DFT results

RbNbSe2 (P21/m) was studied in r²SCAN+rVV10, where its energy of the cheapest swap of two unlike atoms equals 4.59 eV.
Within r2SCAN, the (011) Ba2AgSi3 surface (Fddd) is found to have an ionization potential of 2.8 eV.
Within HSE06, P15S2 (P1) is found to have a calculated least direct gap of 0.82 eV.
the (0001) CaHfO3 surface (R-3) was studied in r2SCAN, where its surface energy equals 1.0 J/m2.
Within HSE06, Cs2KY4CuTa8O28 (C2) is found to have a magnetic moment of 0.0 μB/atom.
chalcopyrite CaGeN2 was studied in r2SCAN, where its formation energy equals -0.8 eV/atom.
Within r2SCAN, the (01-15) SrZr3C2N2 surface (R-3m) is found to have a surface energy of 1.4 J/m2.
Within r2SCAN, a neutral Ir vacancy defect in YIr3 (R-3m) (μ_Ir at the Ir-rich limit) is found to have a formation energy of 0.6 eV.
ordered Ta0.5Nb0.5C (Fd-3m) was studied in r2SCAN, where its shear modulus equals 223 GPa and its Young's modulus equals 544 GPa.
Ba4Sm2Cu5TaO14 (P4/mbm) was studied in r2SCAN, where its formation energy equals -2.4 eV/atom.
LaPt3Be2 (Imm2) was studied in r2SCAN, where its shear modulus equals 35 GPa and its Young's modulus equals 96 GPa.
Within r2SCAN, Ti2GeSi (P21/m) is found to have a shear modulus of 91 GPa and a Young's modulus of 227 GPa.
Within r2SCAN, Ni2ZnGa (P4/mmm) is found to have a formation energy of -0.3 eV/atom.
The (112) surface of KBaScMoO6 (P42/mmc) was studied in r2SCAN, where its surface energy equals 1.1 J/m2.
Within r2SCAN, Ti2W2N5 (P-3m1) is found to have a volume of 10 Å³/atom.
K3Yb2(PO4)3 (Ia-3d) was studied in r2SCAN, where its formation energy equals -2.8 eV/atom.
Se8S (C2) was studied in r²SCAN+rVV10, where its formation energy equals 0.0 eV/atom.
AgZn2GaS4 (I-42m) was studied in HSE06, where its formation energy equals -0.8 eV/atom.
Within r2SCAN, Ti35VBeGe35 (P1) (remark: the magnetic order is undecided) is found to have a largest atomic moment of 0.58 μB, a magnetisation of 0.00 T, a size of the spin polarisation at Fermi level of 0.00 % and a lead of parallel spins over the best other order of 0.0 meV per magnetic atom.
Within r²SCAN, without spin-orbit coupling, over all directions, BeSiN2 (Pmc2_1) is found to have an electron effective mass of 0.48 m_e.
The (11-8) surface of Na5Bi6Te12 (P2/m) was studied in r²SCAN+rVV10 (remark: perhaps lowered by a distortion), where its surface energy equals 0.4 J/m2.
Within r²SCAN+U, LiCuFe4O8 (P43212) is found to have a bulk modulus of 172 GPa.
Na3Ru4O12 (R-3) was studied in r2SCAN, where its largest atomic moment equals 1.15 μB, its magnetisation equals 0.00 T, its size of the spin polarisation at Fermi level equals 9 % and its lead of parallel spins over the best other order equals -157 meV per magnetic atom.
CsAs3O6 (C2/c) was studied in HSE06, where its calculated band gap equals 5.1 eV.